Computed values

## Cs$_4$CrSe$_4$ (P4$_2$/nmc)
r2SCAN+rVV10 results
calculated VBM–CBM gap: 1.1 eV

## Y4SiS3 (I4/mmm)
r2SCAN results
calculated VBM–CBM gap: 0.0 eV